First-principles data

Task: estimate the r²SCAN+rVV10 result for hexagonal antiperovskite Ba3SbN (P63/mmc) (at 300 K).
Answer: median free path (heat carriers) 6.5 nm, median speed (heat carriers) 2.0 km/s and median lifetime (heat carriers) 4.1 ps

Q: What does r²SCAN give for barium holmium copper oxide (BaHo2CuO5) (Pnma) (temp. 600 K)?
A: The median free path (heat carriers) is 25 nm, the median speed (heat carriers) is 2.6 km/s and the median lifetime (heat carriers) is 7.3 ps.